Within ωB97X-D3(BJ), gaseous SiHFBrI⁻ (doublet, anion of: bromofluoroiodosilane) is found to have a spin population (Hirshfeld) of the hydrogen atom of 0.04, a spin population (Hirshfeld) of the fluorine atom of 0.03, a spin population (Hirshfeld) of the bromine atom of 0.18 and a spin population (Hirshfeld) of the iodine atom of 0.24.
gaseous CHFBr2⁻ (doublet, in loosely held pieces, anion of: dibromofluoromethane) was studied in ωB97X-D3(BJ), where its spin population (Hirshfeld) of the hydrogen atom equals 0.04, its spin population (Hirshfeld) of the fluorine atom equals 0.12, its lowest spin population on an individual bromine atom from Hirshfeld analysis equals 0.01 and its maximum Hirshfeld net spin (α − β) at any one bromine centre equals 0.14.
Within ωB97X-D3(BJ), gaseous CHCl2Br⁺ (doublet, cation of: bromodichloromethane) is found to have a spin population (Hirshfeld) of the hydrogen atom of 0.00, a lowest spin population on an individual chlorine atom from Hirshfeld analysis of -0.01, a maximum Hirshfeld net spin (α − β) at any one chlorine centre of 0.36 and a spin population (Hirshfeld) of the bromine atom of 0.62.
Within ωB97X-D3(BJ), gaseous CHFCl2⁻ (doublet, in loosely held pieces, anion of: dichlorofluoromethane) is found to have a spin population (Hirshfeld) of the hydrogen atom of 0.04, a spin population (Hirshfeld) of the fluorine atom of 0.11, a lowest spin population on an individual chlorine atom from Hirshfeld analysis of 0.01 and a maximum Hirshfeld net spin (α − β) at any one chlorine centre of 0.14.